| Formula | Symmetry | System | Theory | Remark | Result |
|---|---|---|---|---|---|
| HfV3B8 | P6/mmm | - | PET-OMat-S (machine-learned potential) | - | elastic constant C44 220.1 GPa; Poisson's ratio (Hill average) 0.159; longitudinal speed of sound in a polycrystal 9.068 km/s; transverse speed of sound in a polycrystal 5.775 km/s; elastic Debye temperature 930.5 K |
| Cd2Sn2AsSb3 | C2, monoclinic | +1.5% uniaxial deformation along [100] | GAM | - | lowest optical phonon at the zone centre (negative if imaginary) 38.67 cm⁻¹ |
| Co2PtNi2 | C2/m, monoclinic | - | optB86b-vdW | - | calculated band gap 0.0 eV |
| InGaBSb3 | Cm, monoclinic | - | GGA-PBEsol | - | lowest optical phonon at the zone centre (negative if imaginary) 38.60 cm⁻¹ |
| Ga7AlN5As3 | P3m1, trigonal | -1.5% (0001) biaxial strain | GGA-PBEsol | - | density of states within about 0.4 eV of the Fermi level 0.102 states/eV per atom; energy relative to the unstrained cell 5.139 meV/atom; mean in-plane stress, positive in tension -3.762 GPa |
| CaPd2AgZn2 | P-3m1, trigonal | - | SevenNet-l3i5 (machine-learned potential) | - | elastic constant C44 15.52 GPa; Poisson's ratio (Hill average) 0.370; longitudinal speed of sound in a polycrystal 3.593 km/s; transverse speed of sound in a polycrystal 1.629 km/s; elastic Debye temperature 207.4 K |
| NbPdSi | P63/mmc | - | SevenNet-0 (machine-learned potential) | without LO-TO splitting | highest zone-center phonon frequency 307 cm-1 |
| Hg2Zn3S2Te3 | Imm2 | - | BEEF-vdW | - | volume 29 Å³/atom |